Computed values

Sc2AuSi3 in Fmmm, orthorhombic by r²SCAN => plasma frequency 2.77 eV, rms electron group velocity at E_F 3.94 ×10⁵ m/s, ρλ 27.2 ×10⁻¹⁶ Ω m², ω_p,min 2.54 eV, ħω_p (max) 2.91 eV, electrical resistivity times electron mean free path (ρ·λ) for transport along the best axis 24.4 ×10⁻¹⁶ Ω m²